Simulation summary

Q: What does r²SCAN+rVV10 give for RbScTiO4 (R-3)?
A: The calculated direct gap Eg^dir is 4.52 eV.

Task: estimate the HSE06 result for trigonal Cd1 K1 P7 (P321, No. 150).
Answer: calculated direct gap Eg^dir 2.77 eV